Simulation summary

Compound; Symmetry; Case; Functional; Remark; Result
Ca5P8; C2/m, no. 12; -; DFT (LDA); -; calculated band gap 0.91 eV
Ga2RhMg3; Immm, no. 71; -; hybrid DFT (HSE06); doubtful: it relaxed to a cell whose proportions differ from the given one's by over 8%; volume 18.0 Å³ per atom
Ir5V3; Amm2, no. 38; -; MACE-MPA-0 (machine-learned potential); -; lowest optical phonon at the zone centre (negative if imaginary) 88.35 cm⁻¹
InSc2N3; Immm, no. 71; at 15 GPa; DFT (r2SCAN); -; volume 11.1 Å³ per atom